Computed values

According to transition-state theory on r²SCAN+rVV10, one HF molecule in densified amorphous SiO2 (at one cell's bottleneck, in a ring of 10 Si and 10 O atoms, centred 1.87 Å from the nearest atom of the undisturbed glass, closest contact H to O 1.58 Å) (remark: not checked against measurements; the glass is a bond-switching model; uncertain by an order of magnitude or more; a real film may be far more permeable) has a cell-specific log10 permeability (mol/(m s Pa), dilute gas, T = 200 °C) of -23.2, a cell-specific log10 permeability (mol/(m s Pa), dilute gas, T = 400 °C) of -20.8 and a cell-specific log10 permeability (mol/(m s Pa), dilute gas, T = 900 °C) of -18.3.

At the RPBE on rescaled r²SCAN geometries level, cleavage fracture on a (111) plane decorated with W_Cu substitutional defects in copper (Cu) (Fm$\bar{3}$m, #225) (W coverage 4.52 atoms nm⁻² or 1 per 4 primitive 1×1 cells, no net cell charge, cleavage through a 2.06 Å interlayer gap) (remark: not checked against measurements) shows a change in the work of rigid separation from the pure host value, per tungsten atom of 0.53 eV, a rigid-block cohesive strength estimated at the separation of maximum traction in r2SCAN of 20.3 GPa and a relative change in peak traction compared with the pure crystal, estimated at the r2SCAN peak opening of 17.1 %.

According to scalar-relativistic PBE0, an isolated pair of neutral P and Rb atoms (lowest electronic state found, relative to the separate atoms) (remark: not checked against measurements) has an E$_{int}$ at R = 1.8 Å of 4.637 eV, an E$_{int}$ at R = 2 Å of 2.166 eV, an E$_{int}$ at R = 2.2 Å of 0.976 eV, an E$_{int}$ at R = 2.4 Å of -0.194 eV and an E$_{int}$ at R = 2.6 Å of -0.778 eV.

At the r²SCAN+rVV10 level, a surface Al atom (bonded to 3 O, and to N of the adsorbate; 0.3 Å above the adsorbate-free surface's top heavy atom) beside intact adsorbed HNMe2 on bare, unpassivated (0001) surface of the α polymorph of Al$_{2}$O$_{3}$ (areal coverage of 0.73 per square nanometer) shows an interatomic distance between bonded Al and O atoms of 1.72 Å and a distance from surface Al to the bonded N atom of the adsorbate of 1.96 Å.

According to r2SCAN meta-GGA, an O atom (bonded to 3 Ga; 2.71 Å from the defect) at an O vacancy holding two H (charge +2; as one H on metal and a hydroxyl; the missing O was bonded to 2 Ga and 1 Zn; nearest metals Ga at 1.9 Å, Ga at 2.0 Å, Zn at 2.9 Å, Ga at 3.3 Å and Ga at 3.3 Å) in amorphous InGaZnO_x (In/Ga/Zn molar ratio 1/3/2) (remark: not checked against measurements; a learned potential made the glass; without the cell's charged background, about 0.2 eV higher per unit of positive charge; with the core hole its sign may differ) has an O 1s binding energy shift in the initial-state approximation, relative to the O mean in the pristine film of 0.70 eV and an initial-state ΔBE(O 1s) vs. the same atom without the defect of 0.24 eV.

At the r2SCAN meta-GGA level, Co on Zn's site at the intrinsic stacking fault on (111) in ZnTe (F-43m) (charge 0) shows a local magnetic moment on Co in the site adjacent to the fault plane of 2.41 Bohr magnetons and a μ(Co) far from the fault of 2.40 Bohr magnetons.

At the DFT (PBEsol) level, interstitial Co in 4H-SiC (P63mc) (in the lowest form on its migration path) (remark: not checked against measurements) shows a trace of the relaxation volume tensor for q = +1, E$_{F}$ at the VBM of 7.3 Å3 and a relaxation volume for q = +1, E$_{F}$ at the CBM of 7.5 Å3.

At the harmonic transition-state theory on r²SCAN+rVV10//rev-vdW-DF2 level, the reaction Al(EtCp)* → Al* + (EtCp)* on Al/Ni-terminated NiAl(110) (remark: the same calculation in rev-vdW-DF2 missed its lab check on barriers) shows a 200 °C forward rate constant, log10(k/s⁻¹) of -8.4, a 300 °C forward rate constant, log10(k/s⁻¹) of -4.7, a 400 °C forward rate constant, log10(k/s⁻¹) of -2.0, a log10 of the backward rate constant in site⁻¹ s⁻¹ at 300 °C and unit coverages of 7.7 and a log10 of the fraction of gas-phase collisions with the surface that lead to reaction at 300 °C of 0.0.

At the optB88-vdW//rev-vdW-DF2 level, the reaction Pt(CH2CHCH2)2(g) + 2 SiH3Cl(g) → PtSi(s) + 2 CH3CHCH2(g) + SiCl2(g) + 2 H2(g) (remark: this method missed its lab check, putting depositions too far uphill) shows a reaction energy (electronic) of -2.00 eV, a reaction free energy at 200 °C with each gas at 1 bar of -3.36 eV, a reaction free energy at 300 °C with each gas at 1 bar of -3.65 eV and a reaction free energy at 400 °C with each gas at 1 bar of -3.93 eV.

At the rev-vdW-DF2 level, B in place of one Mo atom 1.2 Å below the Si-terminated hexagonal MoSi2(10-11) surface (B relaxes off the site) (remark: this method missed its lab check on pure metals; a host atom moved far off its site; metastable, as the impurity lies lower away from the site; reference state: metastable, as the impurity lies lower away from the site) shows an E$_{seg}$ (vs. equivalent site 4.6 Å deep, negative when this site is preferred) of -1.75 eV.

At the ωB97X-D3(BJ) level, the product complex of the gas-phase ligand exchange Mo(CH2CHCH2)Cp(CO)2 + Si2H6 → MoHCp(CO)2 + CH2CHCH2SiH2SiH3 (in the singlet electronic state) shows a Si-C bond distance (bond that forms during the reaction) of 1.91 Å and a MBO of the Si–C bond that forms in the reaction of 1.02.

At the ωB97M-V/C-PCM//B3LYP-D4 level, the aqueous-phase hydrolysis of the Ga-N linkage by H$_{3}$O⁺ in the Ga(OH)$_{2}$(H$_{2}$O)-NH$_{2}$ cluster representing GaN (explicit solvation by 3 extra waters, 1 molar etchant, hydrolytic mechanism) (remark: this method missed its lab check; includes the metal's uptake of water; the metal may hold too few waters) shows a ΔG$_{RC}$ relative to isolated reactants (T = 25 °C) of -8.8 kJ mol⁻¹, a Gibbs energy of the transition state relative to the separated reactants (Ga-N breaks and H transfer, 25 °C) of 30.1 kJ/mol and a Gibbs free energy of the product complex relative to the separated reactants at 25 °C of -23.4 kJ mol⁻¹.

According to r²SCAN with semicore states, an In atom (bonded to 6 O at 2.07 to 2.62 Å) in amorphous In-Ga-Zn oxide (In:Ga:Zn = 2:2:1) (defect-free, quenched sample 4) (remark: such values missed their lab check, which had only other elements; a learned potential made the glass) has a ¹¹⁵In quadrupolar coupling constant C_Q of 220 MHz.

According to rev-vdW-DF2, *Mo(CO)₆ + *O → *Mo(CO)₅ + *CO₂ on Mo(110) (remark: this method missed its lab check; a lower path, on which other bonds change too, may exist) has an activation energy E$_{a}$ (reference: reactants adsorbed separately) of 1.72 eV.

According to r²SCAN on HSE06 geometries, $\mathrm{Si_{Al}}$ in aluminum nitride (AlN) (charge 0, spin 1/2, about Cs symmetry, nucleus: Al with 4 N at 1.87 to 1.90 Å, 3.13 Å from the atom with the most spin, mean of 2 alike) (remark: this charge is never the stable one) has a ²⁷Al quadrupolar coupling constant of -2.32 MHz and a net unpaired spin inside the atomic Voronoi polyhedron of 0.013 electrons.

At the r²SCAN+rVV10 level, a wurtzite Ga$_{0.67}$Sc$_{0.33}$N(0001) film sandwiched between two Al(111) electrodes under short-circuit boundary conditions (8 cation planes thick, ordered alloy with zigzag chains of the rarer cation, fcc Al strained to fit the film, single domain, planes counted from the interface that the polarization points away from) (remark: not checked against measurements; an electrode reconstructed; an interface reacted) shows a mean QTAIM charge of the cations in cation plane 1 of 0.38 e, a mean QTAIM charge of the cations in cation plane 2 of 1.68 e, a mean QTAIM charge of the cations in cation plane 3 of 1.70 e, a mean QTAIM charge of the cations in cation plane 4 of 1.69 e, a mean QTAIM charge of the cations in cation plane 5 of 1.70 e and a mean QTAIM charge of the cations in cation plane 6 of 1.70 e.

At the ωB97M-V with measured sublimation enthalpies and rev-vdW-DF2's formation energy of the solid level, the reaction Ni(iPr-amd)2(g) + SiH3N(CH3)2(g) → NiSi(s) + 2 CH3CH(CH3)NCHCH3(g) + 2/3 CH2CCH2(g) + CH3NCH2(g) + 2 CH3CN(g) + 11/3 H2(g) (iPr-amd: N,N'-diisopropylacetamidinate) (remark: this method missed its lab check) shows a ΔH_298K for the reaction of 3.47 eV.

At the HSE06-D3(BJ)//r²SCAN+rVV10 level, the reaction Hf* + 4 Cl* + CH3OH(g) → Hf vacancy + HfCl3(OCH3)(g) + HCl(g) at a top Hf atom (originally bonded to 4 O and 3 Cl) on chlorinated m-HfO$_{2}$($\bar{1}$11) with 9.2 Cl/nm² (A = 1.31 nm² per surface cell) (remark: r2SCAN+rVV10 missed its lab check on which materials etch; includes the strain of a crowded layer; may include a rearrangement of the surface) shows an overall reaction energy, normalized per atom removed of 1.95 eV.

According to HSE06 on r²SCAN geometries, an O atom (bonded to 4 In; 3.39 Å from the defect) at interstitial H (charge -1; as H on metal; nearest metals In at 1.8 Å, In at 2.0 Å, In at 2.5 Å, In at 3.3 Å and In at 3.7 Å) in amorphous In2O3 (remark: such values missed their lab check; a learned potential made the glass; usually not the lowest form at this charge) has a ¹⁷O QCC (C_Q) of 3.66 MHz.

According to scalar-relativistic CCSD(T), an isolated pair of neutral S and Br atoms (lowest electronic state found, head-on collision, by centre-of-mass energy) (remark: not checked against measurements) has a distance of closest approach at 1000 eV of 0.520 Å.

According to PBEsol + Boltzmann transport with a constant mean free path, PdLa (Cmcm, #63) (r²SCAN geometry, a < c < b setting) (remark: the same calculation in r2SCAN missed its lab check) has an ordinary Hall coefficient R$_{0}$ at 295 K in a weak field parallel to a (negative for electron-like carriers) of -1.46 ×10⁻¹⁰ m³/C, an ordinary Hall coefficient for B ∥ b and ω$_{cτ}$ ≪ 1 at 295 K (R$_{H}$ < 0 for electrons) of 0.477 ×10⁻¹⁰ m³/C, a R$_{H}$ (ordinary, B → 0, B ∥ c, T = 295 K, negative if electron-like) of -0.016 ×10⁻¹⁰ m³/C and a direction-averaged initial slope dρ_H/dB of the ordinary Hall resistivity at 295 K (negative if electron-like) of -0.332 ×10⁻¹⁰ m³/C.

According to RPBE on r²SCAN+rVV10 geometries, W adatom on free-standing 1H-phase MoS$_{2}$ monolayer under 4% biaxial tension with a top-face and a bottom-face S vacancy placed as close as possible (remark: the same calculation in r2SCAN+rVV10 missed its lab check) has a binding strength at the deepest site, measured from the isolated atom (positive if bound) of 5.53 eV, a saddle-point energy for permeation relative to the free atom of -3.46 eV, an energy change from an adatom on the pristine sheet to the most stable site of -1.39 eV and an E$_{TS}$ for penetration vs. adatom on the pristine sheet of 0.68 eV.

At the r²SCAN+rVV10//rev-vdW-DF2 level, solid Ag(C10H22O5)(hfac) (C10H22O5 has SMILES COCCOCCOCCOCCOC) (4 formula units per primitive cell of the P21/c molecular crystal) (remark: the same calculation in rev-vdW-DF2 missed its lab check on differences between like compounds) shows a static sublimation energy without vibrational contributions of 176.8 kJ mol⁻¹ and a latent heat of sublimation at 298 K, estimated by subtracting 2RT from the static energy of 171.9 kJ mol⁻¹.

According to r2SCAN meta-GGA, wurtzite AlN with La on 25% of the cation sites, with the dopants filling whole columns along c (stress-free, Al36La12N48 cell, single domain) (remark: not checked against measurements) has an e$_{33}$ of 0.75 C m⁻², an e$_{31}$ of -0.37 C m⁻², an e$_{15}$ of -0.49 C m⁻² and an e$_{31}$,f of -0.56 C m⁻².